Computed values

VSn3S4Te4 in C2 was studied in DFT-PBEsol, where its formation energy from the elements equals -0.33 eV per atom.
Within mBEEF, Mg2Y3Al in P-3m1 is found to have a formation energy from the elements of -0.27 eV per atom.
Within DFT-r2SCAN, LaSbO4 in I41/a is found to have a formation energy from the elements of -2.59 eV per atom.
Within PET-OMat-S (machine-learned potential), RuCo2NiGe2 in P3m1 is found to have a formation energy from the elements of -0.09 eV per atom.
Within BEEF-vdW, Mn6ZnGe in P-6m2 (remark: doubtful: it includes the strain energy of another functional's geometry) is found to have a formation energy from the elements of 0.10 eV per atom.
Within DFT-r2SCAN, Pb2AsP in Amm2 is found to have a formation energy from the elements of 0.06 eV per atom.
Within SevenNet-0 (machine-learned potential), Ta3Au5 in P4/mmm is found to have a formation energy from the elements of -0.12 eV per atom.
Co2Ag3Cu3 in Amm2 was studied in DFT-HSE06 (remark: doubtful: it includes the strain energy of another functional's geometry), where its formation energy from the elements equals 0.16 eV per atom.
Zr2GePTe2 in P-4m2 was studied in rSCAN (remark: doubtful: it includes the strain energy of another functional's geometry), where its formation energy from the elements equals -0.99 eV per atom.
In6N3P2As in Pmm2 was studied in vdW-DF-C09 (remark: doubtful: it includes the strain energy of another functional's geometry), where its formation energy from the elements equals 0.08 eV per atom.
PuIr3B2 in P6/mmm was studied in DFT-PBEsol, where its formation energy from the elements equals -0.60 eV per atom.
Y4Ti3O12 in R-3 was studied in DFT-HSE06, where its formation energy from the elements equals -3.54 eV per atom.
Within DFT-r2SCAN, BaSiF in R-3m is found to have a formation energy from the elements of -2.25 eV per atom.
Within DFT-PBEsol, pseudobrookite Ga2TiO5 is found to have a formation energy from the elements of -2.38 eV per atom.
Within vdW-DF-C09, Mg2PbZn2Te5 in R3m (remark: doubtful: it includes the strain energy of another functional's geometry) is found to have a formation energy from the elements of -0.43 eV per atom.
Within DFT (LDA), In2Te3 in Imm2 (remark: doubtful: it includes the strain energy of another functional's geometry) is found to have a formation energy from the elements of -0.23 eV per atom. Experiment gives In2Te3 (F-43m) a formation enthalpy of -0.411 eV/atom (298 K, combustion calorimetry).